Computed values

1. amorphous InGaZnO4 of low density (5.53 g/cm³), O atom (bonded to 2 In and 1 Ga; 3.45 Å from the defect) at an O vacancy holding two H (charge 0; as two H on metals; the missing O was bonded to 4 In; nearest metals In at 2.1 Å, In at 2.3 Å, In at 2.3 Å, In at 2.5 Å and Zn at 3.5 Å): DFT-r2SCAN (remark: such values missed their lab check; a learned potential made the glass; the structure isn't a minimum in HSE06) quadrupole coupling C_Q of ¹⁷O 5.10 MHz, field-gradient asymmetry η 0.05
2. dissociative ionization of gaseous CH2FCHF into CH2FCF + H⁺ + 2 e⁻ by electron impact, parent molecule: 1,2-difluoroethyl radical: CCSD(T)//ωB97X-D3(BJ) (remark: not checked against measurements) thermochemical threshold energy at 0 K 17.39 eV